Calculated properties

Crystal	Space group	Case	Theory	Remark	Result
Cr1 O6 Sc2	I-42m	-	PBEsol	-	median of the energy distribution of optical transitions 5.533 eV
Co3 Fe1 Y2	P63/mmc	-	r²SCAN	-	density of states N(E) averaged over approximately E_F ± 0.4 eV 0.839 states/eV per atom; electron spin polarization in an energy window around E_F -50.60 %; largest atomic spin magnetic moment 2.646 μB
Ag1 Cd1 La1 P2	P3m1	neutral cadmium monovacancy (VCd), 45-atom cell, from the pure elements	WC	doubtful: it includes the strain energy of another functional's geometry	energy of formation 2.21 eV
Ag1 La2 Mg4 Pt1	Amm2	-	PBEsol	-	Θ_D (elastic) 246.2 K
Ag1 Bi1 Cl6 Cs1	C2	-	PBEsol	-	heat of formation -1.06 eV per atom
Au2 In3 Pt1 Y3	P-62m	-	r2SCAN+SOC	-	density of states N(E) averaged over approximately E_F ± 0.2 eV 0.428 states/eV per atom
ScPd2Cu	I4/mmm	(100) surface, 6.0 Å film	r2SCAN+SOC	doubtful	density of states N(E) averaged over approximately E_F ± 0.2 eV 0.434 states/eV per atom
α-copper(II) orthovanadate	P-1	ruthenium at the copper position (Ru_Cu) (5-fold site), 1 in 6	r²SCAN	-	cell parameter a 5.152 Å; b 5.235 Å; c 6.499 Å; ⟨d⟩ from the doped site to its 5 NNs 1.985 Å; atomic volume change ΔΩ/Ω_0 -3.020 %
Ta3 W1	P4/mmm	neutral interstitial nitrogen (N_i), 32-atom cell	r2SCAN+SOC	-	density of states N(E) averaged over approximately E_F ± 0.4 eV 0.952 states/eV per atom
O2 S3 Sb2 Sr2	C2/m	neutral oxygen self-interstitial (O_i), 27-atom cell, from the pure elements	HSE06	-	energy of formation -1.05 eV
Cs2 I6 K3 Na1	Cm	-	SOGGA	-	directionally averaged hole effective mass (harmonic mean) 1.247 m0
Nb2VCN2	Pm	B substituting for C (site 1 of 2), 1 in 4	HSE12s	-	density of states N(E) averaged over approximately E_F ± 0.4 eV 0.421 states/eV per atom